DFT results

LDA gives Pb2MgCdSn2Se6 (C2) a mixing energy relative to PbCdSnSe3 and PbMgSnSe3 in the Imm2 structure of 0.609 meV/atom.